{"compound": "MgAl2PbO6", "space_group": "R3", "method": "mBJ", "electron band mass [m_e]": 0.47}